Calculated properties

An O atom (bonded to 2 In and 1 Ga; 3.83 Å from the defect) at interstitial H (charge -1; as H on metal; nearest metals Ga at 1.8 Å, In at 1.9 Å, In at 2.7 Å, Ga at 2.9 Å and Ga at 3.4 Å) in amorphous indium-gallium oxide (1:2 In:Ga) was studied in r²SCAN (remark: not checked against measurements; a learned potential made the glass; usually not the lowest form at this charge; without the cell's charged background, about 0.2 eV higher per unit of positive charge; with the core hole its sign may differ), where its initial-state chemical shift of the O 1s binding energy from its mean in the defect-free film equals 0.09 eV and its defect-induced initial-state shift in the O 1s binding energy of the same atom equals -0.03 eV.

Within transition-state theory on optB88-vdW//r²SCAN+rVV10, the reaction Hf(NMe2)4 → C8H23HfN4* + H* (by C-H scission; Hf(NMe2)4 = tetrakis(dimethylamido)hafnium) at a full inhibitor layer of 1-hexyne (bound by BuCCH → C6H9* + ½ H2; 6.3 per nm²), less one molecule per cell, on clean Ru(0001) surface (1.57 nm² supercell, gas pressure 10 Pa) (remark: not checked against measurements; from a constrained structure, not a true saddle; with estimated vibrations) is found to have an Arrhenius activation energy of the surface reaction starting from the adsorbed state at 250 °C of 4.09 eV, a log10 of the surface reaction rate constant relative to the adsorbed state, k in s⁻¹, T = 250 °C of -30.8 and a log10 of the reaction probability at 250 °C of -43.4.